- Sn₄P₅N₃ (space group No. 146): LAK (remark: doubtful: it includes the strain energy of another functional's geometry) energy of mixing from SnN2 and SnP2 in the Pa-3 structure 87.52 meV/atom